Computed values

## LuZrCdTl5 in Pmmm
Eliashberg theory (on r²SCAN's linear response, with PBEsol's spin-orbit correction) results
product λ⟨ω²⟩ of EPC constant and mean square phonon frequency: 45 meV²
Allen-Dynes logarithmic average frequency ωln (r2SCAN, any SOC correction included): 7.5 meV